amorphous InGaZnO4, Ga atom (bonded to 4 O; 3.54 Å from the defect) at an O vacancy holding two H (charge +2; as one H on metal and a hydroxyl; the missing O was bonded to 2 Ga and 1 Zn; nearest metals Ga at 1.8 Å, Ga at 1.9 Å, Zn at 2.5 Å, Zn at 3.9 Å and Ga at 3.9 Å) by HSE06 on r2SCAN geometries (remark: such values missed their lab check; a learned potential made the glass) → gallium-71 quadrupolar coupling C_Q -8.9 MHz